Calculated properties

At the LDA on r2SCAN+rVV10 geometries level, a shorted capacitor of wurtzite AlN (0001) between Ru(0001) electrodes (8 cation planes thick, hcp Ru strained to fit the film, abrupt single-domain model, with 1/3 N added for each outermost cation at its top interface) (remark: not checked against measurements; such voltages were far off in lab checks, mostly with the wrong sign) shows a built-in voltage (top electron barrier minus bottom, at zero displacement field) of -0.36 V.

According to LDA on r2SCAN+rVV10 geometries, a metal-ferroelectric-metal stack of (111)-oriented Pca2_1 Hf₀.₅Zr₀.₅O₂ and Ir(111) electrodes at zero bias (6 cation planes thick, ordered alloy, fcc Ir strained to fit the film, abrupt single-domain model, polarization counted from cubic fluorite, with 1/2 O added for each outermost cation at its top interface) (remark: not checked against measurements; such voltages were far off in lab checks, mostly with the wrong sign) has a built-in voltage (top electron barrier minus bottom, at zero displacement field) of 0.48 V.